ZrPd5Ga (P4/mmm)
functional: DFT-PBEsol
theoretical band-gap energy: 0.00 eV

Mg4In3Sn (P4/mmm, #123)
functional: HSE12s
theoretical band-gap energy: 0.00 eV

TaPt6Pb (Amm2, #38), biaxially strained by -0.5% in the (100) plane
functional: HSE12
theoretical band-gap energy: 0.00 eV

W4ReMo3Sn4 (Amm2, #38), under biaxial strain of +1.5% in the (100) plane, other dimensions fixed
functional: DFT-HSE06
theoretical band-gap energy: 0.00 eV

PdAuIn2 (P-3m1, #164)
functional: DFT-HSE06
theoretical band-gap energy: 0.00 eV

MnZnF4 (P-1, #2)
functional: r²SCAN50
remark: not the ground state
theoretical band-gap energy: 8.29 eV

Ag5Al6 (Immm, #71), lattice fixed to that of Ir5Al6
functional: DFT (LDA)
theoretical band-gap energy: 0.00 eV

BaIn4Sb2 (C2/m, #12)
functional: DFT-HSE06
theoretical band-gap energy: 0.00 eV